Computed values

* scission of surface-bound Ir(CH₂CHCH₂)(CO)₂ into surface-bound Ir(CH₂CHCH₂)(CO) and CO on Ir(111): optB88-vdW//rev-vdW-DF2 (remark: this method puts whole depositions too far uphill) reaction energy (each species adsorbed separately) -0.31 eV
* porous OSG (SiCOH) with CH3/Si = 2/3 (Si₂₇C₁₈O₄₅H₅₄ cell), reaction Si-CH3 + HCl → Si-Cl + CH4 of one molecule with one Si-CH3 bond, averaged over 3 representative bonds: r2SCAN on r2SCAN+rVV10 geometries (remark: the same calculation in r2SCAN+rVV10 missed its lab check on reaction energies; the glass is a bond-switching model) reaction energy (from the free gas and the empty glass, with the by-product removed to the gas, negative if favourable) -1.03 eV
* surface decomposition of AlH(CH₃)Cl* to Al(CH₃)Cl* + H* on the Al termination of θ-CuAl₂(001): rev-vdW-DF2 (remark: this method puts whole depositions too far uphill) reaction energy (each species adsorbed separately) 0.23 eV
* amorphous HfO₂ with 6.7 OH/nm², reaction O-H* + HfCl4 → O-HfCl3* + HCl at a full inhibitor layer of HCOOH (bound by HCOOH + OH* → CHO2* + H2O; 6.7 per nm²), less one molecule per cell,, supercell area of 1.19 nm²: HSE06-D3(BJ)//r2SCAN+rVV10 (remark: not checked against measurements; one patch of a glass that a learned potential made; other bonds change too) reaction energy (from the separated reactants to the separated products) -0.06 eV
* elementary step CH₃F* → CH₃* + F* on the Ni-terminated (100) surface of δ-Ni₂Si (axes b < a < c): optB88-vdW//rev-vdW-DF2 (remark: not checked against measurements) reaction energy (each species adsorbed separately) -1.27 eV
* formation of TiI₂* and an adsorbed iodine atom from TiI₃* on silicon-terminated C49-type TiSi₂(021) (Miller indices for a < c < b): rev-vdW-DF2 (remark: this method puts whole depositions too far uphill) reaction energy (each species adsorbed separately) -0.39 eV
* the reaction CHCHO* → HCO* + CH* on Co(0001): RPBE//rev-vdW-DF2 (remark: not checked against measurements) reaction energy (each species adsorbed separately) 0.30 eV
* the reaction SiCl3N(C(CH3)(NCH3))(CH3)* → Me-amd* + SiCl3* on Co/Si-terminated CoSi(100), Me-amd: N,N'-dimethylacetamidinate: optB88-vdW//rev-vdW-DF2 (remark: not checked against measurements; a lower, chelated state may have been missed) reaction energy (each species adsorbed separately) -1.59 eV
* the reaction NHN* → NH* + N* on Cu(111): rev-vdW-DF2 (remark: not checked against measurements) reaction energy (each species adsorbed separately) -0.05 eV
* amorphous TiO2 with 4.1 OH per nm², reaction O-H* + Mo(PhEt)2 → O-Mo(PhEt)(PhEt·H)* (Mo(PhEt)2 = bis(ethylbenzene)molybdenum), 1.46 nm² cell: rev-vdW-DF2//r2SCAN+rVV10 (remark: not checked against measurements; a structure isn't fully relaxed; one patch of a glass that a learned potential made) reaction energy (from the separated reactants to the adsorbed products) -1.22 eV
* HCOOH(ads) → COOH(ads) + H(ads) on Rh(111) at a Cl precoverage of 6.0 nm⁻², A = 1.01 nm²: RPBE//rev-vdW-DF2 (remark: not checked against measurements) reaction energy (each species adsorbed separately) -0.10 eV
* cleavage of fluorine from surface-bound AlH(CH₃)₂F, with AlH(CH₃)₂ and F both staying adsorbed, on RuAl(100) terminated by aluminum: rev-vdW-DF2 (remark: this method puts whole depositions too far uphill) reaction energy (each species adsorbed separately) 0.28 eV
* amorphous SiO₂ with 4.1 OH/nm², reaction WF6 → WF5* + F* at a full inhibitor layer of bis(dimethylamino)dimethylsilane (bound by SiMe2(NMe2)2 + H* → SiC4H12N* + C2H7N; 2.1 per nm²), supercell area of 1.45 nm²: optB88-vdW//r2SCAN+rVV10 (remark: not checked against measurements; a product has no bond to the surface, and might desorb; a surface atom is drawn up, over an unknown barrier; one patch of a glass that a learned potential made; the slab has a lower form) reaction energy (from the separated reactants to the adsorbed products) -0.77 eV
* scission of surface-bound Mo(C₂H₄)F₄ into surface-bound MoF₄ and C₂H₄ on Mo(110): r2SCAN+rVV10//rev-vdW-DF2 (remark: this method puts whole depositions too far uphill) reaction energy (each species adsorbed separately) -0.54 eV
* amorphous Al₂O₃ with 7.2 OH/nm², reaction O-H* + ZnEt2 → O-ZnEt* + C2H6 (ZnEt2 = diethylzinc), supercell area of 1.11 nm²: ωB97M-V//r2SCAN+rVV10 (remark: not checked against measurements; one patch of a glass that a learned potential made; the slab has a lower form) reaction energy (from the separated reactants to the adsorbed products) -2.34 eV, reaction energy (from the separated reactants to the separated products) -2.00 eV, desorption energy of the gaseous product 0.33 eV
* bond cleavage in SiH₃SiH* yielding SiH₃* and SiH* on a hexagonal MoSi₂(101̄1) surface terminated by Si atoms: optB88-vdW//rev-vdW-DF2 (remark: not checked against measurements; the surface itself rearranges) reaction energy (each species adsorbed separately) -0.51 eV
* bare TiN(100), reaction Ru(EtCp)2 → C14H17Ru* + H* (by C-H scission, on the surface's metal atoms; Ru(EtCp)2 = bis(ethylcyclopentadienyl)ruthenium) at a full inhibitor layer of acetylacetone (enol) (bound by Hacac → C5H7O2* + ½ H2; 3.4 per nm²), less one molecule per cell,, 1.78 nm² cell: optB88-vdW//r2SCAN+rVV10 (remark: not checked against measurements; a product has no bond to the surface, and might desorb) reaction energy (from the separated reactants to the adsorbed products) 0.79 eV
* Si₀.₅Ge₀.₅(100)(2×1) with one Cl per dimer atom, etch step (*Si)2(*SiCl)GeCl + H(g) → (*Si)2GeHCl + *SiCl• (H• breaking the Ge-Si dimer bond, from the Ge side), initial first coordination shell of one Ge: Cl at 2.16 Å and Si at 2.40, 2.41, 2.46 Å, in-plane cell area 1.22 nm²: r2SCAN+rVV10 (remark: not checked against measurements; one random arrangement of the alloy) reaction energy (from the separated reactants to the product, at the best site found) -1.15 eV
* elementary step cyclo[C(CH₃)(SiCl₂)CHCHCHCH]* → cyclo[C(CH₃)(SiCl)CHCHCHCH]* + Cl* on ScSi(010) (Sc/Si termination, lattice parameters c < a < b): optB88-vdW//rev-vdW-DF2 (remark: not checked against measurements; the program warned about an electronic state) reaction energy (each species adsorbed separately) 0.20 eV
* Ru(0001) with 8.9 O per nm² on its terrace, etch step *RuO2 + *O → RuO3(g) (the Ru is an adatom, and takes O from the terrace), 1.01 nm² cell: r2SCAN+rVV10 (remark: not checked against measurements) reaction energy (to the separated products) 4.19 eV, reaction energy (to the adsorbed products, before desorption) 0.50 eV, desorption energy of the gaseous product 3.69 eV, reaction energy (to the adsorbed product in its lowest form found) -0.08 eV, desorption energy of the gaseous product (from its lowest adsorbed form found) 4.27 eV
* amorphous Y2Si2O7, reaction Y-O + H2O → Y-OH + H-O of one molecule with one Y-O bond, at one 2.39 Å bond picked for a low transition state, with the attacked Y bonded to 8 O, and the leaving O to 1 Si and 2 Y at angles of 92° and 112° to the bond: r2SCAN on r2SCAN+rVV10 geometries (remark: the same calculation in r2SCAN+rVV10 missed its lab check on reaction energies; a learned potential made the glass; other bonds change too; the search is unsure in glasses with a metal; the molecule falls apart with no barrier) reaction energy (from the free gas and the empty glass, negative if favourable) -1.12 eV
* reaction of adsorbed H₂O with adsorbed Cl to form adsorbed HCl and adsorbed OH on the Al-terminated (110) facet of Al₃Ti: optB88-vdW//rev-vdW-DF2 (remark: not checked against measurements) reaction energy (each species adsorbed separately) 0.37 eV
* the reaction H2* → 2 H* on Ru/Si-terminated CsCl-type RuSi(110): rev-vdW-DF2 (remark: not checked against measurements) reaction energy (each species adsorbed separately) -0.10 eV
* amorphous Hf2Si2O5N2, reaction Si-O + H2O → Si-OH + H-O of one molecule with one Si-O bond, at one 1.62 Å bond picked for a low transition state and for a low product, with the attacked Si bonded to 3 O and 1 N, and the leaving O to 2 Si at an angle of 132° to the bond: rev-vdW-DF2 on r2SCAN+rVV10 geometries (remark: the same calculation in r2SCAN+rVV10 missed its lab check on reaction energies; a learned potential made the glass; other bonds change too; the search is unsure in glasses with a metal; includes a lasting rearrangement of the glass) reaction energy (from the free gas and the empty glass, negative if favourable) -0.75 eV
* amorphous WO3 with 4.1 OH per nm² (a model of tungsten's native oxide), reaction O-H* + Ru(PhEt)(Et-chd) → O-Ru(PhEt)(Et-chd·H)* (Ru(PhEt)(Et-chd) = (1-ethyl-1,4-cyclohexadiene)(ethylbenzene)ruthenium), 1.46 nm² cell: rev-vdW-DF2//r2SCAN+rVV10 (remark: not checked against measurements; one patch of a glass that a learned potential made) reaction energy (from the separated reactants to the adsorbed products) -1.37 eV
* Ta(110) with 3.3 Cl per nm² on its terrace, etch step *TaCl + *Cl → TaCl2(g) (the Ta is an adatom, and takes Cl from the terrace), 1.23 nm² cell: rev-vdW-DF2//r2SCAN+rVV10 (remark: not checked against measurements) reaction energy (to the adsorbed products, before desorption) -0.15 eV
* CH₃CH(CH₃)NCH₂(ads) → CH₃CH(CH₃)NCH(ads) + H(ads) on NiSi(111) with mixed Ni/Si termination: RPBE//rev-vdW-DF2 (remark: not checked against measurements) reaction energy (each species adsorbed separately) 0.02 eV
* otherwise clean Si(001)-2×1 with one Ga atom in the nearest top site of the same kind that isn't bonded to the site, reaction Cl* + H* → HCl(g) (recombinative desorption) at neighbouring atoms of two dimers in one row (Si-Cl and Si-H), surface supercell of 2.36 nm²: HSE06-D3(BJ)//r2SCAN+rVV10 (remark: not checked against measurements) reaction energy (to the separated products) 2.70 eV, reaction energy (to the adsorbed products, before desorption) 2.27 eV, desorption energy of the gaseous product 0.44 eV
* H-covered AlN(0001), reaction Al(CH3)3(g) + H* → Al(CH3)2* + CH4(g) (exchange with a surface group; the molecule's C atom bonds to the surface group's H atom, and the rest of the molecule stays on the surface) at a surface Al atom, H on three top atoms in four, 1.00 nm² cell: RPBE//r2SCAN+rVV10 (remark: not checked against measurements; other bonds change too) reaction energy (from the separated reactants to the separated products) -1.20 eV, reaction energy (from the separated reactants to the adsorbed products, before desorption) -1.13 eV, desorption energy of the gaseous product -0.07 eV
* amorphous Si₃N₄ surface with 4.3 NH₂ nm⁻² and 4.3 NH nm⁻², reaction NH2* + aniline → NHPh* + NH3, supercell area of 1.16 nm²: HSE06-D3(BJ)//r2SCAN+rVV10 (remark: not checked against measurements; its edge-sharing tetrahedra may be unusually reactive; one patch of a glass that a learned potential made; the slab has a lower form) reaction energy (from the separated reactants to the adsorbed products) -0.86 eV, reaction energy (from the separated reactants to the separated products) -0.35 eV, desorption energy of the gaseous product 0.51 eV
* the reaction C2H2* → 2 CH* on Si-terminated TiSi(210) (axes b < c < a): optB88-vdW//rev-vdW-DF2 (remark: not checked against measurements) reaction energy (each species adsorbed separately) 0.38 eV
* transfer of one O atom from adsorbed CH₃C(O)₂CHC(CH₃)O to the Ni(111) surface to leave adsorbed acetylacetonate, acac: acetylacetonate: r2SCAN+rVV10//rev-vdW-DF2 (remark: not checked against measurements) reaction energy (each species adsorbed separately) -0.80 eV